DFT results

## Sr₆Bi₃IBr₂ in C2/m, (001) in-plane biaxial strain of +3%
hybrid DFT (HSE06) results
calculated direct band gap: 1.364 eV
E_strain: 9.869 meV/atom
mean biaxial stress (tension positive): 1.292 GPa

## ordered AlP₀.₈Sb₀.₂ in R3m
hybrid DFT (HSE06) results
calculated direct band gap: 1.405 eV

## Cu₂ZnSnSe₄ (copper zinc tin selenide) in I4̄2m
HISS results
calculated direct band gap: 1.206 eV
lab value: Cu2ZnSnSe4 (kesterite, I-4): band gap 1.0 eV (approximate value)

## Mg₂Cd₄S₃Se₃ in P3m1, at 4.5 GPa
r2SCAN+D3(BJ) results
calculated direct band gap: 1.716 eV

## Ag₄IClBr₂ in I4̄
DFT (LDA) results
calculated direct band gap: 1.116 eV

## NaTlSSe in I2₁2₁2₁
hybrid DFT (HSE06) results
calculated direct band gap: 1.757 eV

## RbKLiAs in P21/m
DD-PBE0 results
calculated direct band gap: 1.760 eV

## B2PAs in P-4m2, -2.4% uniaxial strain along [100]
DSH results
calculated direct band gap: 1.778 eV